First-principles data

germanium(IV) nitride (P6₃/m, hexagonal), β-Si3N4-type structure, in tension along [2-1-10], other stresses relaxed / DFT (PBEsol) (remark: the same calculation in r2SCAN missed its lab check; the crystal gives way abruptly) / tensile σ_ideal (first true-stress peak) 33.5 GPa
the reaction Ru(acac)2(CO)2* → Ru(CH3C(O)CHC(CH2)O)(acac)(CO)2* + H* on Ru(10-15) precovered with 5.9 Al per nm², 1.69 nm² cell, acac: acetylacetonate / r²SCAN+rVV10//rev-vdW-DF2 (remark: the same calculation in rev-vdW-DF2 missed its lab check on clean surfaces' barriers; the clean surface was searched harder than the layer; the clean surface's value is doubtful; it binds differently on the clean surface) / transition-state destabilization relative to the clean surface, both energies referenced to the gas (positive = less stable) -0.57 eV